Simulation summary

| Formula | Space group | Case | Theory | Remark | Result |
|---|---|---|---|---|---|
| tetragonal Ti2Ba3S6 | I4/mmm | -0.5% isotropic strain within the (001) plane | HSE | doubtful: the run may have ended in a false, metastable or unconverged electronic or spin state | mean density of states in a window of roughly ±0.4 eV centred on E_F 0.459 states/eV per atom; spin polarization near E_F 40.08 %; maximum site-projected spin moment 0.223 Bohr magnetons |
| monoclinic Zn2F3I | Cm | - | PET-MAD-S 1.6+D3(BJ) (machine-learned potential) | - | heat of formation -1.96 eV atom⁻¹ |